DFT-HSE06 predicts that BaHOAt (C2/m, No. 12) has a maximum phonon frequency at Γ (simulation cell) of 3810 cm⁻¹.

DFT-r2SCAN predicts that In$_{2}$Al$_{2}$PSb$_{3}$ (P3m1, No. 156) has a unit-cell parameter a of 4.375 Å, a unit-cell edge length c of 14.40 Å, a calculated density of 4.731 g/cc and a mean nearest-neighbour distance of 2.608 Å.